{"formula": "amorphous InGaZnO4 (cooled at 270 K/ps)", "case": "O atom (bonded to 1 In, 2 Ga and 1 Zn at 1.86 to 2.20 Å), defect-free, quenched sample 7", "xc": "r²SCAN with semicore states", "remark": "such values missed their lab check; a learned potential made the glass; the sign means little, as η is near 1", "¹⁷O quadrupole coupling C_Q (eQV_zz/h) [MHz]": 1.70}
{"formula": "amorphous In-Ga-Zn oxide (In:Ga:Zn = 4:2:3)", "case": "O atom (bonded to 4 In; 3.93 Å from the defect) at interstitial H (charge -1; as H on metal; nearest metals Zn at 1.7 Å, Zn at 1.8 Å, In at 2.4 Å, In at 3.2 Å and Ga at 3.2 Å)", "xc": "LAK on r²SCAN geometries", "remark": "such values missed their lab check; a learned potential made the glass; usually not the lowest form at this charge; includes a lasting rearrangement of the glass", "¹⁷O quadrupole coupling C_Q (eQV_zz/h) [MHz]": 1.82}